DD-r2SCANH with spin-orbit coupling predicts that tetragonal Rb2Ba(O2)2 (I-42d) has a DD-r²SCANH Eg(min. direct) − Eg(fundamental) of 0.14 eV. DD-r2SCANH with spin-orbit coupling predicts that Bi2Si2O7 (P21/m) has a DD-r²SCANH Eg(min. direct) − Eg(fundamental) of 0.26 eV. DD-r2SCANH with spin-orbit coupling predicts that Si3O4Br2Cl2 (I-4) has a DD-r²SCANH Eg(min. direct) − Eg(fundamental) of 0.03 eV. DD-r2SCANH with spin-orbit coupling predicts that monoclinic Ba3In2P4 (C2/c) has a DD-r²SCANH Eg(min. direct) − Eg(fundamental) of 0.00 eV.